DFT results

Compound, Space group, Method, Result
B2Te5, I4/m, DFT (PBEsol), elastic stiffness c13 10.23 GPa; elastic stiffness c33 116.7 GPa; elastic stiffness c44 20.87 GPa; polycrystalline Poisson's ratio ν (Hill average) 0.151; longitudinal wave velocity of the polycrystalline aggregate 3.154 km s⁻¹; vt (polycrystal) 2.022 km s⁻¹
ordered In0.5Ga0.5Se, R3m, PBE+D3(BJ), elastic stiffness c13 12.06 GPa; elastic stiffness c33 35.92 GPa; elastic stiffness c44 11.25 GPa; polycrystalline Poisson's ratio ν (Hill average) 0.247
ordered Ge0.1Si0.9, R3m, GFN1-xTB (tight binding), elastic stiffness c13 45.56 GPa; elastic stiffness c33 158.0 GPa; elastic stiffness c44 40.28 GPa; polycrystalline Poisson's ratio ν (Hill average) 0.270; Vickers hardness HV from an empirical formula 6.824 GPa; longitudinal wave velocity of the polycrystalline aggregate 7.671 km s⁻¹
NiAg2Zn, P4/mmm, DFT (PBEsol), elastic stiffness c13 119.1 GPa; elastic stiffness c33 175.8 GPa; elastic stiffness c44 78.00 GPa; polycrystalline Poisson's ratio ν (Hill average) 0.331; longitudinal wave velocity of the polycrystalline aggregate 4.625 km s⁻¹; vt (polycrystal) 2.325 km s⁻¹